DFT results

We ran PBE on substitutional Ge on the Sn site (3-fold site) in rhombohedral MgAu2PbSn2 in R3m (with 25% germanium) and found that its density of states within about 0.4 eV of the Fermi level is 0.376 states/eV per atom. When P substituting for Se (next to 3 Mo) in TaMoSe4 in P-6m2 (1 in 16) is calculated with rev-vdW-DF2 (remark: doubtful), the density of states within about 0.4 eV of the Fermi level is 0.474 states/eV per atom. When substitutional N on the O site (next to 2 W) in orthorhombic RuWO5 in Amm2 (with 20% nitrogen) is calculated with r2SCAN, the density of states within about 0.4 eV of the Fermi level is 0.390 states/eV per atom. When P substituting for N (next to 3 Ta and 3 W) in TaW2CN2 in Cm (25% P) is calculated with r2SCAN, the density of states within about 0.4 eV of the Fermi level is 0.270 states/eV per atom. When Ti2CSn MAX phase is calculated with AM05, the density of states within about 0.4 eV of the Fermi level is 0.470 states/eV per atom. We ran PBE on substitutional Hg on the Cd site in D019 MgCd3 (1/18 substitution) (remark: doubtful) and found that its density of states within about 0.4 eV of the Fermi level is 0.298 states/eV per atom. When substitutional Zn on the Cu site in rhombohedral RuCuAl4 in R-3m (with 14.3% zinc) is calculated with PBE, the density of states within about 0.4 eV of the Fermi level is 0.399 states/eV per atom. We ran PBEsol on substitutional Mo on the Ti site in orthorhombic titanium monosilicide in Cmmm (1/16 substitution) and found that its density of states within about 0.4 eV of the Fermi level is 0.610 states/eV per atom. When monoclinic Co3Al8 in C2/m is calculated with PBE, the density of states within about 0.4 eV of the Fermi level is 0.414 states/eV per atom. We ran RPBE on trigonal BaSrSi4 in P-3m1 and found that its density of states within about 0.4 eV of the Fermi level is 0.270 states/eV per atom. We ran WC on a neutral Si vacancy (site 4 of 6) in ZrTi3Si8 in Cm (24-atom cell) and found that its density of states within about 0.4 eV of the Fermi level is 0.337 states/eV per atom. We ran r2SCAN on substitutional Ga on the Sn site in tetragonal Sr2RuSnO6 in I4/m (1/4 substitution) and found that its density of states within about 0.4 eV of the Fermi level is 0.203 states/eV per atom, its spin polarisation near the Fermi level is -98.62 %, its net spin moment of the cell is 9 μB and its largest spin moment on one atom is 1.283 μB. We ran optB88-vdW on trigonal Pt5S2Se8 in P-3m1 and found that its density of states within about 0.4 eV of the Fermi level is 0.239 states/eV per atom. When a neutral W vacancy in WMo3N4 in P-3m1 (32-atom cell) is calculated with PBEsol, the density of states within about 0.4 eV of the Fermi level is 0.387 states/eV per atom. When tetragonal NbRu2Al in P4/mmm is calculated with PBE, the density of states within about 0.4 eV of the Fermi level is 0.316 states/eV per atom. We ran PBE+D3(BJ) on a neutral O vacancy defect (next to 2 Cu) in tetragonal Sn3CuO4 in P4mm (32 atoms per supercell) and found that its density of states within about 0.4 eV of the Fermi level is 0.174 states/eV per atom. We ran PBE+D3(BJ) on a neutral Hf vacancy defect in trigonal HfTiSe4 in P-3m1 (24 atoms per supercell) and found that its density of states within about 0.4 eV of the Fermi level is 0.502 states/eV per atom. When substitutional Ge on the As site (next to 3 Mg and 1 Sn) in rhombohedral MgSnAs2 in R3m (1/14 substitution) is calculated with PBE+D3(BJ), the density of states within about 0.4 eV of the Fermi level is 0.222 states/eV per atom. When a neutral Ge vacancy defect (site 5 of 9) in rhombohedral Ge9Sn in R3m (30 atoms per supercell) is calculated with PW91, the density of states within about 0.4 eV of the Fermi level is 0.229 states/eV per atom. We ran PBE on a neutral Nb antisite on the Ta site in trigonal TaNbN in P31m (27 atoms per supercell) and found that its density of states within about 0.4 eV of the Fermi level is 0.405 states/eV per atom. When cubic Ti2MnOs in Fm-3m is calculated with RPBE, the density of states within about 0.4 eV of the Fermi level is 0.677 states/eV per atom. When Pd3Pt3Ga2 in Fmmm is calculated with revTPSS (remark: doubtful), the density of states within about 0.4 eV of the Fermi level is 0.717 states/eV per atom. We ran r²SCAN+rVV10 on CdI2-type iron(II) bromide and found that its density of states within about 0.4 eV of the Fermi level is 0.713 states/eV per atom, its spin polarisation near the Fermi level is -100 % and its largest spin moment on one atom is 3.577 μB. Experiment gives it an ordered moment of 4.4 μB (CdI2 type, for Fe, extrapolated to 0 K). When trigonal In3Ga2AlAs3N3 in P3m1 is calculated with LDA, the density of states within about 0.4 eV of the Fermi level is 0.134 states/eV per atom. We ran WC on BaN2 in C2/c and found that its density of states within about 0.4 eV of the Fermi level is 0.500 states/eV per atom. We ran r2SCAN on trigonal Ta6CN2 in P312 and found that its density of states within about 0.4 eV of the Fermi level is 0.291 states/eV per atom. When SrAg4SbBi in R3m is calculated with PBEsol, the density of states within about 0.4 eV of the Fermi level is 0.186 states/eV per atom. We ran vdW-DF2 on the neutral O interstitial in Cu3Au-type VIr3 (32 atoms per supercell) and found that its density of states within about 0.4 eV of the Fermi level is 0.674 states/eV per atom. When neutral interstitial C in trigonal Si3C in P3m1 (36 atoms per supercell) is calculated with PBEsol, the density of states within about 0.4 eV of the Fermi level is 0.218 states/eV per atom. When substitutional Ni on the Zn site (14-fold site) in rhombohedral Y2Zn17 in R-3m (with 2.94% nickel) is calculated with PBEsol, the density of states within about 0.4 eV of the Fermi level is 0.297 states/eV per atom. When Cu substituting for Fe in C15 LuFe2 in Fd-3m (25% Cu) is calculated with PBE, the density of states within about 0.4 eV of the Fermi level is 1.021 states/eV per atom, the spin polarisation near the Fermi level is -41.77 %, the net spin moment of the cell is 4.869 μB and the largest spin moment on one atom is 1.913 μB. When a neutral Si antisite on the Ge site (next to 1 Ir, 5 Ni and 2 Si) in monoclinic IrNi7Ge2Si6 in Pm (32 atoms per supercell) is calculated with r2SCAN, the density of states within about 0.4 eV of the Fermi level is 0.276 states/eV per atom.